{"formula": "K2Nb3O5Cl7", "sg": "C2/c", "case": "(100) face, outermost layer K, subsurface 3 Cl, from the bulk band edges", "xc": "HSE06", "electron affinity [eV]": 4.23}
{"formula": "Ti3PtGa2", "sg": "P4/mmm", "case": "(100) face, outermost layer half a layer of PtGa2, subsurface 3 Ti", "xc": "r2SCAN", "E_surf [J m-2]": 1.98}